Computed values

[DFT-HSE06] tetragonal rutile SnO2, N-N pair (NO–NO), charge +2, spin 1, about C1 symmetry, nucleus: Sn with 6 O at 2.04 to 2.07 Å, 4.58 Å from the atom with the most spin (remark: the isotropic part lacks core polarization): principal ¹¹⁹Sn hyperfine coupling constant of smallest magnitude = 13.2 MHz, A(¹¹⁹Sn) principal value (middle in magnitude) = 13.7 MHz, principal ¹¹⁹Sn hyperfine coupling constant of largest magnitude = 14.9 MHz